- CdCN2 (R-3m, rhombohedral): r2SCAN average Cd Bader charge 1.30 e, average C Bader charge 1.76 e, average N Bader charge -1.53 e
- CsPb2PdBr8 (P-1, triclinic): r²SCAN+rVV10 average Cs Bader charge 0.86 e, average Pb Bader charge 1.22 e, average Pd Bader charge 0.66 e, average Br Bader charge -0.49 e
- AlB2-type CaGa2: r2SCAN average Ca Bader charge 1.41 e, average Ga Bader charge -0.70 e
- CaMg2MoN4 (Pmn21): r2SCAN average Ca Bader charge 1.50 e, average Mg Bader charge 1.70 e, average Mo Bader charge 2.23 e, average N Bader charge -1.78 e